When Zr3Ti10Mo2N15 (P1) (close pair) is calculated with PET-MAD-S 1.6 (machine-learned potential), the pair interaction energy E_int (negative values indicate attraction) is 0.074 eV.
When Al5GaIn3N9 (Cm) (close dopant pair) is calculated with PW91 (remark: doubtful: it includes the strain energy of another functional's geometry), the pair interaction energy E_int (negative values indicate attraction) is 0.006 eV.
We ran CHGNet 0.3.0 (machine-learned potential) on Al7AuSc8 (I4/mmm) (close dopant pair) and found that its pair interaction energy E_int (negative values indicate attraction) is -0.011 eV.
When B11SiAs2 (Cm) (middle pair) is calculated with LAK (remark: doubtful: it includes the strain energy of another functional's geometry), the pair interaction energy E_int (negative values indicate attraction) is 1.015 eV.
We ran PET-MAD-S 1.6 (machine-learned potential) on Pd2Pt2STe7 (P3m1) (dopants far apart) and found that its pair interaction energy E_int (negative values indicate attraction) is -0.110 eV.
When Mg9STe8 (Cm) (middle dopant pair) is calculated with DFT-r2SCAN, the pair interaction energy E_int (negative values indicate attraction) is -0.108 eV.
When AuHg2P2Pt9 (Cmmm) (middle dopant pair) is calculated with PET-OMat-S (machine-learned potential), the pair interaction energy E_int (negative values indicate attraction) is 0.048 eV.
When FO9Sc2Si2Y2 (P1) (middle dopant pair) is calculated with DFT-PBEsol (remark: doubtful: the reference from which the result counts may be unsound), the pair interaction energy E_int (negative values indicate attraction) is 0.314 eV.
We ran DFT-r2SCAN on Mo4S2AsTe5 (Cm) (middle pair) (remark: doubtful: it includes the strain energy of another functional's geometry) and found that its pair interaction energy E_int (negative values indicate attraction) is 0.362 eV.
We ran DFT-PBE on Sc9Al6C2N13 (Cm) (close pair) (remark: doubtful: it includes the strain energy of another functional's geometry) and found that its pair interaction energy E_int (negative values indicate attraction) is -0.473 eV.
When W9Ga2Si16 (P1) (close pair) is calculated with PET-MAD-S 1.6 (machine-learned potential), the pair interaction energy E_int (negative values indicate attraction) is 0.013 eV.